Computed values

Calculations on C₃H₅NTe₂ (P1̄, No. 2) with r2SCAN+D3(BJ) yield a ΔHf of 0.09 eV/atom.
With MACE-MPA-0 (machine-learned potential), we obtain for Y4AsP2Sb (Imma) (Imma order with 62% unlike pairs) a ΔHf of -1.42 eV/atom.
Calculations on rock salt NbC with OFR2 yield a ΔHf of -0.70 eV/atom. Experimentally, it has a formation enthalpy of -138 kJ/mol (298 K).
Calculations on CrMn₈ (I4/mmm, No. 139) with PET-OMat-S (machine-learned potential) yield a ΔHf of 0.04 eV/atom.
With AM05, we obtain for Ag₈In₂SnPbSb₄ (Cmmm, No. 65) (remark: doubtful: it includes the strain energy of another functional's geometry) a ΔHf of 0.15 eV/atom.
Calculations on Mn₂FeSi (F4̄3m, No. 216) with WC (remark: doubtful) yield a ΔHf of -0.40 eV/atom.
With hybrid DFT (HSE06), we obtain for K₂NaUF₆ (Fm3̄m, No. 225) (remark: doubtful: it includes the strain energy of another functional's geometry) a ΔHf of -3.09 eV/atom.
Calculations on Zn₂GaSn (Pmma, No. 51) with DFT-PBEsol yield a ΔHf of 0.08 eV/atom.
Calculations on ordered Be₃Cd₀.₅Hg₀.₅Se₄ (F4̄3m, No. 216) with hybrid DFT (HSE06) yield a ΔHf of -0.75 eV/atom.
With WC, we obtain for Ba₃Ge₄ (Immm, No. 71) (remark: doubtful: it includes the strain energy of another functional's geometry) a ΔHf of -0.67 eV/atom.
With vdW-DF-C09, we obtain for La₅InSe₄ (I4/m, No. 87) (remark: doubtful: it includes the strain energy of another functional's geometry) a ΔHf of -1.71 eV/atom.
Calculations on CdZn₂S₃ (P3m1, No. 156) with MACE-MPA-0 (machine-learned potential) yield a ΔHf of -0.73 eV/atom.
With SevenNet-0 (machine-learned potential), we obtain for Mo₄HfSiN₂ (P6̄m2, No. 187) a ΔHf of -0.38 eV/atom.
With vdW-DF2, we obtain for Co2Ag2Cu (R3m) (remark: doubtful: it includes the strain energy of another functional's geometry) a ΔHf of 0.47 eV/atom.
Calculations on Re3ZrS4Te4 (R3m) with hybrid DFT (HSE06) (remark: doubtful: it includes the strain energy of another functional's geometry) yield a ΔHf of -0.60 eV/atom.
Calculations on HfCr4In3 (P4/mmm) with hybrid DFT (HSE06) (remark: doubtful: it relaxed to a cell whose proportions differ from the given one's by over 8%) yield a ΔHf of 0.09 eV/atom.
With MACE-MPA-0 (machine-learned potential), we obtain for Cd2HgSe2Te (P3m1) a ΔHf of -0.46 eV/atom.
Calculations on TiHfCr (Imma, No. 74) with DFT-PBEsol yield a ΔHf of 0.06 eV/atom.
Calculations on In7GaP5Sb3 (R3m) with DFT-PBEsol yield a ΔHf of -0.13 eV/atom.
Calculations on 1T-NbTe₂ (P3̄m1, No. 164) with rev-vdW-DF2 yield a ΔHf of -0.41 eV/atom.
Calculations on Cu₃CS₄ (I4̄2m, No. 121) with DFT (LDA) (remark: doubtful: it includes the strain energy of another functional's geometry) yield a ΔHf of -0.10 eV/atom.
With MACE-MPA-0 (machine-learned potential), we obtain for CaSnO₃ (P4/mbm, No. 127) a ΔHf of -2.34 eV/atom.
Calculations on Ti₂PdAuGa₄ (Amm2, No. 38) with revTPSS (remark: doubtful: it includes the strain energy of another functional's geometry) yield a ΔHf of -0.44 eV/atom.
Calculations on GaSeS (P1) with DFT (r2SCAN) yield a ΔHf of -0.57 eV/atom.
Calculations on ordered Sr₀.₅Ca₀.₅IrAl₃ (Amm2, No. 38) with r2SCAN+rVV10 yield a ΔHf of -0.54 eV/atom.
With vdW-DF3-opt1, we obtain for Pt₂TaTe₆ (C2/m, No. 12) (remark: doubtful: it includes the strain energy of another functional's geometry) a ΔHf of -0.21 eV/atom.
Calculations on Hf₂Ti₇C₆ (P1, No. 1) with DFT (r2SCAN) yield a ΔHf of -0.89 eV/atom.
Calculations on InGaSb2 (P3m1) with DFT (r2SCAN) yield a ΔHf of -0.20 eV/atom.
Calculations on InAl₄BAs₆ (Cm, No. 8) with DFT-PBEsol yield a ΔHf of -0.19 eV/atom.
Calculations on Ni3Ag (Pmm2) with WC (remark: doubtful: it includes the strain energy of another functional's geometry) yield a ΔHf of 0.28 eV/atom.
Calculations on Sc₃CoCu₂ (P4/mmm, No. 123) with DFT (LDA) (remark: doubtful: it includes the strain energy of another functional's geometry) yield a ΔHf of -0.32 eV/atom.
Calculations on HoNi₄C₄ (P4₂/nmc, No. 137) with DFT-PBE yield a ΔHf of 0.19 eV/atom.